First-principles data

NiCo2Ge2 (P-6m2) by MACE-MPA-0 (machine-learned potential) (remark: not the ground state; without LO-TO splitting) -> ω_max(Γ) 325 cm-1
La3Zn2 (I4/mmm) by DFT (PBEsol) (remark: without LO-TO splitting) -> ω_max(Γ) 125 cm-1